DFT results

## CaZrGeO$_5$ in C2/c, biaxially strained by +1.6% in the (001) plane
r2SCAN+SOC results
volume per atom: 13.7 Å³/atom

## GaBP$_2$ in P3m1, +2% [1-100] uniaxial strain
r²SCAN results
remark: without LO-TO splitting
highest-frequency Γ mode without LO–TO splitting: 712 1/cm

## Zr2N2Te in P63/mmc, at 15 GPa
HSE results
volume per atom: 15.1 Å³/atom

## ZnSeF in C2
HISS results
calculated bandgap: 2.94 eV

## In$_4$AsPSb$_2$ in I-4, -1% [001] uniaxial strain
HSE results
calculated E$_g$ (direct): 0.475 eV
elastic strain energy: 0.434 meV atom⁻¹
uniaxial stress (tension positive): -0.544 GPa

## BaCa$_3$O$_4$ in Pm-3m
r²SCAN results
average ε$_∞$: 3.657
n$_∞$ (orientational average): 1.912
n$_e$ − n$_o$: 0.000

## Zr$_5$Zn in P-62m
GGA-PBEsol results
DOS within ~0.2 eV of E$_F$: 0.971 states/eV per atom
Voigt–Reuss–Hill shear modulus: 42.38 GPa
Young's modulus (Voigt–Reuss–Hill average): 111.0 GPa
C$_{11}$: 151.9 GPa
C$_{12}$: 61.03 GPa
C$_{13}$: 70.72 GPa

## InB$_3$P$_2$Sb$_2$ in C2
PET-OMat-S (machine-learned potential) results
ΔE$_f$: 0.22 eV per atom